Computed values

Ni2Cu3Al3 (C2/m) by EAM (force field) (remark: doubtful: it relaxed to a cell whose proportions differ from the given one's by over 8%) → bulk modulus B0 84 GPa
orthorhombic SnGe9 (Imm2) by MACE-MPA-0 (machine-learned potential) → bulk modulus B0 67 GPa